First-principles data

Within SevenNet-0 (machine-learned potential), the (11-20) surface of AuAg (P-6m2) (10.2 Å film) is found to have a surface energy of 0.84 J/m².
Sr$_{4}$Hf$_{2}$ZrTiO$_{12}$ (P4/m, no. 83) was studied in HSE06 hybrid DFT, where its calculated band gap equals 4.36 eV.
The Ga$_\text{Zn}$ defect in zinc-blende ZnSe (1 in 16) was studied in DFT (PBEsol), where its lattice constant a equals 5.666 Å, its mean distance from the doped site to its 4 nearest neighbours equals 2.554 Å and its change in volume per atom equals 1.533 %.
Within DFT-LDA, intermetallic WNi (P4/mmm, no. 123) (remark: doubtful: it includes the strain energy of another functional's geometry) is found to have an energy of formation of 0.04 eV per atom.
Within PBE+D3(BJ), a 2D slab of PbHfNP (R3m, no. 160) (1 layer) (remark: doubtful) is found to have a work function of 4.71 eV.
In$_{6}$Se$_{5}$S (Cm, no. 8) was studied in r²SCAN+D3(BJ), where its mean electron mass equals 0.13 electron masses.
PdAg2ZnAl4 (Amm2) was studied in DFT (PBEsol), where its lattice constant a equals 8.195 Å, its lattice constant b equals 2.955 Å, its lattice constant c equals 10.31 Å, its density equals 6.590 g/cm³, its mean distance to the nearest neighbour equals 2.628 Å and its shortest distance between two atoms equals 2.565 Å.
Within DFT (PBE), the (11-20) surface of ilmenite-type MgSnO$_{3}$ (5.3 Å film) is found to have an electron affinity of 4.81 eV.